DFT results

## TlGa2 in I4/mmm
WC results
volume: 21.7 Å³/atom

## La$_{2}$NiAlO$_{6}$ in #148, collinear AFM, moments changing sign from one (0001) plane to the next
r2SCAN results
net moment: 0.00 μB/atom

## NbV$_{5}$ in #65
r2SCAN results
volume: 14.1 Å³/atom

## Cs$_{2}$TlAlCl$_{6}$ in #225, (111) in-plane biaxial strain of +1.5%
DD-PBE0 results
theoretical band gap: 6.07 eV

## Ta$_{3}$WAs$_{4}$ in #2
BLYP results
remark: doubtful: it includes the strain energy of another functional's geometry
energy relative to the Cc order: 4.045 meV/atom

## Li2ZnSi in F-43m
PET-OMAD-S (machine-learned potential) results
lowest optical phonon at the zone centre (negative if imaginary): 217.4 cm⁻¹

## Fe$_{4}$Co$_{2}$SiGe in #115
optPBE-vdW results
net moment: 1.24 μB/atom

## cadmium(II) oxide (CdO) in #221, pressure: 3 GPa
M06-SX results
density of states within about 0.2 eV of the Fermi level: 0.024 states/eV per atom